According to PBE0-D3(BJ), the gas-phase reaction SiH3(hmds) → SiH2 + SiMe3(NHSiMe3) (hmds: bis(trimethylsilyl)amido) (remark: not checked against measurements; the saddle lies below the separated products) has a ΔH‡_298K for a single step of 280.2 kJ/mol and a single-step entropy of activation, ΔS‡, at 298 K and 1 bar of 1 J/(mol K). According to r2SCAN+rVV10, an inhibitor layer of diethyl sulfide (bound by Et2S → C4H9S* + ½ H2) on bare Cu(111) (1.48 nm² cell, 0.7 molecules per nm²) has an average length of the C–Cu bonds anchoring the molecules to the surface of 2.02 Å, an average length of the S–Cu bonds anchoring the molecules to the surface of 2.42 Å, a mean q_B of the largest adsorbed fragment of each molecule of -0.27 e and an inhibitor-induced change in the dipole moment of the cell, relative to the uninhibited surface, positive if its positive end points away from the surface of 0.70 e Å.